Calculated properties

| formula | case | theory | remark | ¹¹⁵In nuclear quadrupole coupling constant (C_Q) [MHz] |
|---|---|---|---|---|
| low-density a-InGaZnO4 (ρ = 4.75 g/cm³) | In atom (bonded to 5 O; 2.49 Å from the defect) at an O vacancy (charge +2; the missing O was bonded to 3 In; nearest metals In at 2.3 Å, In at 2.5 Å, In at 2.7 Å, Ga at 3.2 Å and Ga at 3.6 Å) | LAK on r2SCAN geometries | such values missed their lab check, which had only other elements; a learned potential made the glass | -222 |